Y6MnAl2 (space group P-62m) | DFT-r2SCAN | zz component of the Mn electric-field-gradient tensor in its principal axis system: 4.07 ×10²¹ V/m² | manganese electric field gradient (EFG) asymmetry parameter: 0.00 | magnitude of e²qQ/h at the Mn site: 32.5 MHz | highest-frequency Mn NQR line: 9.75 MHz | zz component of the Al electric-field-gradient tensor in its principal axis system: 3.47 ×10²¹ V/m² | aluminum electric field gradient (EFG) asymmetry parameter: 0.00
Mg$_3$Zn$_4$Ga$_2$ (space group C2/m, monoclinic) | DFT-r2SCAN | B$_0$: 64 GPa
Rb$_3$ScSi$_2$O$_7$ (space group P6$_3$/mmc, hexagonal) | DFT-r2SCAN | shortest Si–O bond length: 1.63 angstrom | shortest Sc–O bond length: 2.15 angstrom | shortest Rb–O bond length: 2.80 angstrom
Ti$_2$AuIn (space group Pmmn, orthorhombic) | DFT-r2SCAN | magnetic moment: 0.00 μB per atom